{"formula": "HfTa2C3 (hafnium tantalum carbide)", "sg": "P-3m1, trigonal", "xc": "r2SCAN", "remark": "without LO-TO splitting", "highest phonon wavenumber at q = 0 (without LO–TO splitting) [cm⁻¹]": 656}
{"formula": "SrMg2As2 (strontium magnesium arsenide)", "sg": "P-3m1, trigonal", "xc": "BLYP", "calculated Eg (direct) [eV]": 1.437}